Calculated properties

crystal, system, theory, remark, E_ads of the molecule (negative = bound) [eV]
amorphous Al2O3 with 7.2 OH per nm², "MoCl5 adsorbed on a full inhibitor layer of 1,2,4-triazole (bound by triazole + OH* → C2H2N3* + H2O; 2.7 per nm²), 1.11 nm² cell", r2SCAN+rVV10, not checked against measurements; one patch of a glass that a learned potential made; the slab has a lower form, -1.70